According to PBEsol, Si-doped anatase TiO₂ (2 Si replacing Ti per 8 f.u.) (SQS, no configurational averaging, zero stress, space group: C2/m, axes: ideal anatase cell, a ≤ b) (remark: the same calculation in r2SCAN+rVV10 missed its lab check) has a soft-mode wavenumber along a of 159 1/cm, an ω_soft (E ∥ b) of 217 1/cm, a wavenumber of the soft transverse optical phonon polarised along c of 212 1/cm, a soft-mode fraction of the ionic dielectric constant along a of 0.12, a ratio of the soft-mode dielectric strength to the ionic permittivity along b of 0.29 and a fraction of the c-axis ionic permittivity due to the soft mode of 0.16.